First-principles data

Formula  Case  Functional  Remark  Result
bare RuAl(110)  Co atom (bonded to 6 C, and to 2 Al and 2 Ru of the surface) of intact adsorbed CoCp2, coverage 1.00 per nm²  r²SCAN on r²SCAN+rVV10 geometries  partly dissociated, with a bond stretched by over 18%; at best metastable, as a reacted form is lower  Bader charge of Co (ground state) 0.16 e; Bader charge of Co (with the core hole, counting its charge) 0.13 e; adsorbate's gain of Bader electrons with the core hole (which overstates the charge transfer) 0.88
electron ionization of gaseous HfO(OH)₂ with neutral loss of HfO(OH) to leave OH⁺ and 2 free electrons  -  PBE0-D3(BJ)//ωB97X-D3(BJ)  not checked against measurements  thermochemical threshold energy at 0 K 17.92 eV